First-principles data

## orthorhombic AlCGaO (space group Pmm2)
HISS results
computed E_gap: 2.51 eV

## cubic NbCo2Pt intermetallic (space group Fm-3m)
PBEsol+DMFT results
computed E_gap: 0.00 eV